First-principles data

HISS run on BaRuTeO6 [P312] finished: calculated band gap = 3.24 eV
HSE06 hybrid DFT run on Ru2B3 [P63/mmc], N(B) defect (6-fold site), 1 out of 24 finished: density of states within about 0.4 eV of the Fermi level = 0.149 states/eV per atom
DFT (PBEsol) run on Zr2V3Cr [R-3m], Ti substituting for V, 1 in 12 finished: density of states within about 0.4 eV of the Fermi level = 1.423 states/eV per atom
DFT-LDA run on NiPt, (001) film, about 8 Å thick, with Ru for the outermost Ni (remark: doubtful) finished: density of states within about 0.2 eV of the Fermi level = 1.912 states/eV per atom
WC run on ScMn2Al5 [I4/mmm] finished: density of states within about 0.4 eV of the Fermi level = 0.506 states/eV per atom, spin polarisation near the Fermi level = -17.60 %, largest spin moment on one atom = 2.456 μB
MS-PBEl run on Ba5Ag [P4/mmm] finished: density of states within about 0.4 eV of the Fermi level = 1.407 states/eV per atom
EAM (force field) run on AgAl [P63/m], (0001) surface, 9.4 Å film finished: surface energy = 0.87 J/m2
DFT-LDA run on AuCu2GaTe4 [I-42m], Zn(Ga) defect, 1 out of 4 finished: density of states within about 0.4 eV of the Fermi level = 0.558 states/eV per atom
HSE06 hybrid DFT run on K2SnBr4 [C2/m] finished: shortest distance between two atoms = 2.938 Å
optB88-vdW run on CaFeSbO5 [C2/c] finished: largest spin moment on one atom = 3.854 μB
r2SCAN+D4 run on Mg2CuInS4 [I-42m], (100)-oriented surface, thickness t = 14.0 Å finished: electron affinity = 3.69 eV
HSE06+D3(BJ) run on Al4Se3S3 [Cm] finished: bulk modulus = 48 GPa
rVV10 run on WReSe4 [Pmmn] finished: lowest optical phonon at the zone centre (negative if imaginary) = 19.45 cm⁻¹
HSE06 hybrid DFT run on La6BiSe5 [C2/m], (010)-oriented surface, thickness t = 6.5 Å finished: calculated band gap = 0.00 eV
r2SCAN+rVV10 run on RuCo2Pt2Al5 [Amm2] finished: calculated band gap = 0.00 eV
MACE-MPA-0 (machine-learned potential) run on CuSbTe [Pnma], (010)-oriented surface, thickness t = 8.6 Å finished: surface energy = 0.26 J/m2